Computed values

Crystal	Case	Method	Remark	Result
amorphous InGaZnO4 of low density (5.53 g/cm³)	O atom (bonded to 1 In and 2 Zn; 2.79 Å from the defect) at interstitial H (charge +1; as a hydroxyl; nearest metals Ga at 2.3 Å, Zn at 2.4 Å, Zn at 2.5 Å, Zn at 2.5 Å and Ga at 2.9 Å)	HSE06 on r2SCAN geometries	such values missed their lab check; a learned potential made the glass	quadrupole coupling C_Q of ¹⁷O 3.59 MHz
amorphous indium gallium zinc oxide with an atomic ratio of In:Ga:Zn = 2:3:1	O atom (bonded to 3 Ga at 1.83 to 1.94 Å), defect-free, melt-quenched sample 4	LAK on r2SCAN geometries	such values missed their lab check; a learned potential made the glass	quadrupole coupling C_Q of ¹⁷O 5.29 MHz
amorphous In-Ga-O with In:Ga = 1:2	O atom (bonded to 3 Ga; to 1 In and 2 Ga without the defect; 2.60 Å from the defect) at an O vacancy with two H 3.5 and 4.1 Å away (charge 0; as two H on metals; the missing O was bonded to 1 In and 2 Ga; the metals nearest to the vacant site are Ga at 2.0 Å, In at 2.0 Å, Ga at 2.3 Å, In at 3.0 Å and In at 3.5 Å)	HSE06 on r2SCAN geometries	such values missed their lab check; a learned potential made the glass	quadrupole coupling C_Q of ¹⁷O 4.59 MHz
amorphous In-Zn-O with In:Zn = 5:1	O atom (bonded to 3 In and 1 Zn; 3.51 Å from the defect) at interstitial H (charge -1; as H on metal; nearest metals In at 1.9 Å, In at 2.0 Å, Zn at 2.7 Å, In at 2.9 Å and In at 3.5 Å)	HSE06 on r2SCAN geometries	such values missed their lab check; a learned potential made the glass; usually not the lowest form at this charge; includes a lasting rearrangement of the glass	quadrupole coupling C_Q of ¹⁷O -2.74 MHz
amorphous Ga-Zn-O with Ga:Zn = 1:2	O atom (neighbours Ga at 1.85 Å (which has 4 O), Ga at 1.92 Å (4 O), Ga at 2.00 Å (4 O); 2.51 Å from the defect) at interstitial H (charge -1; as H on metal; nearest metals Zn at 1.7 Å, Ga at 1.8 Å, Ga at 2.7 Å, Zn at 2.8 Å and Zn at 3.0 Å)	LAK on r2SCAN geometries	such values missed their lab check; a learned potential made the glass; usually not the lowest form at this charge; includes a lasting rearrangement of the glass	quadrupole coupling C_Q of ¹⁷O 5.17 MHz; field-gradient asymmetry η 0.21
amorphous indium gallium zinc oxide with an atomic ratio of In:Ga:Zn = 10:1:1	O atom (bonded to 4 In at 2.13 to 2.30 Å), defect-free, melt-quenched sample 5	r2SCAN with semicore states	such values missed their lab check; a learned potential made the glass	quadrupole coupling C_Q of ¹⁷O -2.29 MHz
amorphous Ga-Zn-O with Ga:Zn = 2:1	O atom (bonded to 3 Ga; to 4 Ga without the defect; 3.94 Å from the defect) at an O vacancy (charge +2; the missing O was bonded to 2 Ga and 1 Zn; nearest metals Ga at 1.9 Å, Ga at 2.2 Å, Zn at 2.5 Å, Ga at 3.4 Å and Ga at 3.5 Å)	HSE06 on r2SCAN geometries	such values missed their lab check; a learned potential made the glass	quadrupole coupling C_Q of ¹⁷O 4.18 MHz
amorphous In-Zn-O with In:Zn = 1:1	O atom (bonded to 2 In and 1 Zn; to 3 In and 1 Zn without the defect; 3.03 Å from the defect) at an O vacancy with one H 2.2 Å away (charge -1; as H on metal; the missing O was bonded to 2 In and 1 Zn; the metals nearest to the vacant site are In at 1.6 Å, In at 1.8 Å, Zn at 2.3 Å, In at 3.2 Å and In at 3.3 Å)	HSE06 on r2SCAN geometries	such values missed their lab check; a learned potential made the glass; the structure isn't a minimum in HSE06; it may ionize in a larger cell; metals trap two of the electrons, and in HSE06 such forms are almost never as stable as charge +1	quadrupole coupling C_Q of ¹⁷O 3.48 MHz
amorphous indium gallium zinc oxide with an atomic ratio of In:Ga:Zn = 2:1:3	O atom (bonded to 2 In and 2 Zn; 2.68 Å from the defect) at an O vacancy (charge 0; the missing O was bonded to 2 In and 2 Zn; nearest metals In at 1.6 Å, Zn at 1.8 Å, In at 2.3 Å, Zn at 2.5 Å and Zn at 3.4 Å)	HSE06 on r2SCAN geometries	such values missed their lab check; a learned potential made the glass	quadrupole coupling C_Q of ¹⁷O -1.36 MHz
amorphous indium gallium zinc oxide with an atomic ratio of In:Ga:Zn = 5:1:6	O atom (bonded to 1 In, 1 Ga and 2 Zn; 2.68 Å from the defect) at an O vacancy holding one H (charge -1; as H on metal; the missing O was bonded to 2 In and 2 Zn; nearest metals Zn at 1.8 Å, In at 1.9 Å, In at 1.9 Å, Zn at 2.5 Å and Zn at 3.1 Å)	HSE06 on r2SCAN geometries	such values missed their lab check; a learned potential made the glass; the structure isn't a minimum in HSE06; metals trap two of the electrons, and in HSE06 such forms are almost never as stable as charge +1	quadrupole coupling C_Q of ¹⁷O 2.31 MHz
Ga₂O₃ in the amorphous state	O atom (bonded to 3 Ga; 2.74 Å from the defect) at an O vacancy with one H 2.9 Å away (charge -1; as H on metal; the missing O was bonded to 3 Ga; the metals nearest to the vacant site are Ga at 1.3 Å, Ga at 1.6 Å, Ga at 2.6 Å, Ga at 3.5 Å and Ga at 3.5 Å)	LAK on r2SCAN geometries	such values missed their lab check; a learned potential made the glass; metals trap two of the electrons	quadrupole coupling C_Q of ¹⁷O 6.13 MHz
amorphous In-Ga-O with In:Ga = 3:1	O atom (bonded to 3 In and 1 Ga; to 2 In and 1 Ga without the defect; 3.97 Å from the defect) at interstitial H (charge -1; as H on metal; nearest metals In at 1.8 Å, Ga at 2.1 Å, In at 2.7 Å, In at 2.9 Å and In at 3.3 Å)	r²SCAN	such values missed their lab check; a learned potential made the glass; usually not the lowest form at this charge	quadrupole coupling C_Q of ¹⁷O 3.44 MHz; field-gradient asymmetry η 0.60
amorphous In-Zn oxide (In:Zn = 2:1)	O atom (bonded to 2 In and 2 Zn; 3.04 Å from the defect) at an O vacancy (charge +2; the missing O was bonded to 3 In; nearest metals In at 2.3 Å, In at 2.7 Å, In at 2.8 Å, Zn at 2.9 Å and Zn at 3.0 Å)	r²SCAN	such values missed their lab check; a learned potential made the glass; includes a lasting rearrangement of the glass	quadrupole coupling C_Q of ¹⁷O 3.77 MHz; field-gradient asymmetry η 0.74
amorphous In-Ga-O with In:Ga = 1:5	O atom (neighbours Ga at 1.81 Å (which has 4 O), Ga at 1.89 Å (5 O), Ga at 2.00 Å (4 O); 2.4 Å from the defect) at an O vacancy with one H 4.1 Å away (charge +1; as H on metal; the missing O was bonded to 3 Ga; the metals nearest to the vacant site are Ga at 2.2 Å, Ga at 2.6 Å, Ga at 2.9 Å, Ga at 3.1 Å and Ga at 3.1 Å)	r²SCAN	such values missed their lab check; a learned potential made the glass	quadrupole coupling C_Q of ¹⁷O 3.87 MHz; field-gradient asymmetry η 0.73
amorphous In-Zn-O with In:Zn = 1:2	O atom (bonded to 1 In and 4 Zn; 2.72 Å from the defect) at an O vacancy (charge 0; the missing O was bonded to 3 Zn; nearest metals Zn at 1.5 Å, Zn at 1.7 Å, Zn at 1.7 Å, Zn at 2.9 Å and Zn at 3.2 Å)	LAK on r2SCAN geometries	such values missed their lab check; a learned potential made the glass	quadrupole coupling C_Q of ¹⁷O -0.91 MHz
amorphous In-Zn-O with In:Zn = 1:5	O atom (bonded to 2 In and 1 Zn; to 2 In and 2 Zn without the defect; 1.55 Å from the defect) at interstitial H (charge +1; as a hydroxyl; nearest metals Zn at 2.3 Å, Zn at 2.4 Å, Zn at 2.5 Å, Zn at 2.6 Å and Zn at 3.1 Å)	r²SCAN	such values missed their lab check; a learned potential made the glass	quadrupole coupling C_Q of ¹⁷O 2.84 MHz; field-gradient asymmetry η 0.20
amorphous indium gallium zinc oxide with an atomic ratio of In:Ga:Zn = 1:4:1	O atom (bonded to 3 Ga at 1.86 to 1.91 Å), defect-free, melt-quenched sample 7	r2SCAN with semicore states	such values missed their lab check; a learned potential made the glass	quadrupole coupling C_Q of ¹⁷O 4.36 MHz
amorphous Ga-Zn-O with Ga:Zn = 1:1	O atom (bonded to 2 Ga and 1 Zn; 3.08 Å from the defect) at an O vacancy holding one H (charge -1; as H on metal; the missing O was bonded to 1 Ga and 2 Zn; nearest metals Ga at 1.7 Å, Zn at 2.0 Å, Zn at 2.3 Å, Zn at 2.8 Å and Ga at 3.6 Å)	HSE06 on r2SCAN geometries	such values missed their lab check; a learned potential made the glass; it may ionize in a larger cell; metals trap two of the electrons	quadrupole coupling C_Q of ¹⁷O 5.11 MHz
amorphous In-Ga-O with In:Ga = 1:1	O atom (bonded to 3 Ga; 3.19 Å from the defect) at interstitial H (charge +1; as a hydroxyl; nearest metals Ga at 2.4 Å, Ga at 2.5 Å, Ga at 2.5 Å, Ga at 2.6 Å and In at 3.2 Å)	LAK on r2SCAN geometries	such values missed their lab check; a learned potential made the glass	quadrupole coupling C_Q of ¹⁷O 4.53 MHz
amorphous In-Ga-O with In:Ga = 2:1	O atom (bonded to 3 In and 1 Ga at 1.94 to 2.36 Å), defect-free, melt-quenched sample 4	r2SCAN with semicore states	such values missed their lab check; a learned potential made the glass	quadrupole coupling C_Q of ¹⁷O 3.45 MHz
amorphous Ga-Zn-O with Ga:Zn = 5:1	O atom (bonded to 3 Ga and 1 Zn; to 2 Ga and 1 Zn without the defect; 3.84 Å from the defect) at interstitial H (charge +1; as a hydroxyl; nearest metals Ga at 2.3 Å, Ga at 2.4 Å, Ga at 2.7 Å, Ga at 2.9 Å and Ga at 3.0 Å)	HSE06 on r2SCAN geometries	such values missed their lab check; a learned potential made the glass	quadrupole coupling C_Q of ¹⁷O 3.91 MHz
In₂O₃ in the amorphous state	O atom (bonded to 3 In; 3.62 Å from the defect) at interstitial H (charge -1; as H on metal; nearest metals In at 1.9 Å, In at 2.0 Å, In at 2.9 Å, In at 3.3 Å and In at 3.4 Å)	r²SCAN	such values missed their lab check; a learned potential made the glass; the structure isn't a minimum in HSE06; usually not the lowest form at this charge	quadrupole coupling C_Q of ¹⁷O 5.32 MHz; field-gradient asymmetry η 0.60
amorphous indium gallium zinc oxide with an atomic ratio of In:Ga:Zn = 3:2:1	O atom (bonded to 3 In and 1 Ga; 3.17 Å from the defect) at interstitial H (charge -1; as H on metal; nearest metals Zn at 1.6 Å, In at 1.9 Å, In at 2.8 Å, Ga at 3.1 Å and In at 3.4 Å)	HSE06 on r2SCAN geometries	such values missed their lab check; a learned potential made the glass; usually not the lowest form at this charge; includes a lasting rearrangement of the glass	quadrupole coupling C_Q of ¹⁷O -2.75 MHz
amorphous indium gallium zinc oxide with an atomic ratio of In:Ga:Zn = 3:1:2	O atom (bonded to 3 In and 1 Ga; 2.42 Å from the defect) at interstitial H (charge -1; as H on metal; nearest metals Ga at 1.7 Å, In at 1.9 Å, In at 2.3 Å, Zn at 3.2 Å and Ga at 3.5 Å)	HSE06 on r2SCAN geometries	such values missed their lab check; a learned potential made the glass; usually not the lowest form at this charge	quadrupole coupling C_Q of ¹⁷O -1.60 MHz
amorphous indium gallium zinc oxide with an atomic ratio of In:Ga:Zn = 4:1:1	O atom (bonded to 1 In, 1 Ga and 1 Zn; 3.58 Å from the defect) at an O vacancy holding one H (charge +1; as H on metal; the missing O was bonded to 2 In, 1 Ga and 1 Zn; nearest metals Ga at 1.9 Å, In at 2.3 Å, Zn at 2.5 Å, In at 2.7 Å and In at 3.9 Å)	r²SCAN	such values missed their lab check; a learned potential made the glass	quadrupole coupling C_Q of ¹⁷O 4.84 MHz; field-gradient asymmetry η 0.69
amorphous indium gallium zinc oxide with an atomic ratio of In:Ga:Zn = 1:3:6	O atom (bonded to 1 In, 2 Ga and 1 Zn; 3.54 Å from the defect) at interstitial H (charge -1; as H on metal; nearest metals Zn at 1.6 Å, Zn at 1.8 Å, Ga at 2.5 Å, Zn at 3.1 Å and In at 3.2 Å)	r²SCAN	such values missed their lab check; a learned potential made the glass; usually not the lowest form at this charge	quadrupole coupling C_Q of ¹⁷O -1.45 MHz; field-gradient asymmetry η 0.52
amorphous In-Ga-Zn oxide (In:Ga:Zn = 2:1:2)	O atom (bonded to 1 In and 3 Zn at 1.95 to 2.22 Å), defect-free, quenched sample 5	r2SCAN with semicore states	such values missed their lab check; a learned potential made the glass	quadrupole coupling C_Q of ¹⁷O -1.40 MHz
amorphous In-Zn-O with In:Zn = 1:3	O atom (bonded to 4 Zn at 1.88 to 1.99 Å) (the lower in coupling of 2 such), defect-free, melt-quenched sample 6	r2SCAN with semicore states	such values missed their lab check; a learned potential made the glass	quadrupole coupling C_Q of ¹⁷O -1.47 MHz
amorphous indium gallium zinc oxide with an atomic ratio of In:Ga:Zn = 1:1:2	O atom (bonded to 1 In and 2 Zn; to 2 In and 2 Zn without the defect; 3.56 Å from the defect) at an O vacancy holding one H (charge -1; as H on metal; the missing O was bonded to 2 In and 2 Zn; nearest metals Zn at 1.7 Å, Zn at 2.0 Å, In at 2.1 Å, In at 2.1 Å and In at 3.1 Å)	LAK on r2SCAN geometries	such values missed their lab check; a learned potential made the glass; it may ionize in a larger cell; metals trap two of the electrons, and in HSE06 such forms are almost never as stable as charge +1	quadrupole coupling C_Q of ¹⁷O -3.65 MHz
amorphous indium gallium zinc oxide with an atomic ratio of In:Ga:Zn = 5:1:3	O atom (bonded to 2 In and 1 Ga; 2.54 Å from the defect) at interstitial H (charge +1; as a hydroxyl; nearest metals Ga at 2.5 Å, In at 2.6 Å, In at 2.6 Å, In at 2.9 Å and In at 3.1 Å)	HSE06 on r2SCAN geometries	such values missed their lab check; a learned potential made the glass	quadrupole coupling C_Q of ¹⁷O 5.14 MHz